DFT results

(1 1 0) ScHfCuGa surface [F-43m], 9.2 Å thick layer by r2SCAN → spin polarisation near the Fermi level 14.72 %
Co2Al5 [P63/mmc] by r2SCAN+SOC (remark: doubtful: the average over energy may be far from the value at the Fermi level itself, and can even change the other way) → density of states within about 0.4 eV of the Fermi level 0.256 states/eV per atom
(1 0 0) In5P3Sb2 surface [C2], 19.4 Å thick layer by HSE06 → electron affinity 3.29 eV
(1 0 0) HfCuGe2 surface [P4/nmm], 3.8 Å thick layer by PBEsol → surface energy 1.56 J/m2
In2GaP3 [R3] by mBJ → theoretical widest gap near the Fermi level 1.655 eV, theoretical gap between filled and empty levels 1.655 eV
(0 0 1) CaCu4P2 surface [P42/mnm], 9.4 Å thick layer by HSE06 → theoretical band gap 0.00 eV
(1 0 0) RhCo5Ni2 surface [Pmmn], 6.0 Å thick layer by PBEsol → net moment 1.39 μB/atom
Nb2AgF12, Br_F center (site 3 of 6) in a sheet, site fraction 1/24 by r2SCAN → lattice constant a 5.136 Å, lattice constant b 6.029 Å, height between the outermost atoms 8.230 Å, change in area per atom 5.534 %
(1 1 0) Rb2VF2Cl4 surface [C2/m], 5.6 Å thick layer by PBEsol+SOC → net moment 0.11 μB/atom
CaZrNbVO8 [I-4m2] by PBEsol → static permittivity 17.2
SrIrZnGa [R3m], V_Sr⁰ center, 32-atom host supercell, chemical potentials taken from the elemental phases by HSE06 (remark: doubtful: it includes the strain energy of another functional's geometry) → defect formation energy 2.69 eV
CaMgP2Se6 [R3], ultrathin sheet, N = 2 layers by rVV10 → mean electron mass 0.49 m_e
ScBiSe [P4/nmm], neutral Bi-on-Se antisite, 24-atom cell by PBEsol → density of states within about 0.4 eV of the Fermi level 0.438 states/eV per atom
(11-20) IrCo2Ni surface [P-6m2], 3.9 Å thick layer by LDA → net moment 1.30 μB/atom
BaInO3 [Pm-3m] by r2SCAN+SOC → density of states within about 0.4 eV of the Fermi level 0.882 states/eV per atom
RbKCa2Sb2 [P4mm], neutral Rb vacancy, 24-atom cell, from the pure elements by MACE-MPA-0 (machine-learned potential) → defect formation energy 1.23 eV